Nd3Ag4Sn4 (space group Immm), (121) surface by DFT (r2SCAN) → vacuum work function 4.01 eV
SrCu2As2 (space group I4/mmm), (001) surface by r2SCAN+rVV10 → vacuum work function 2.26 eV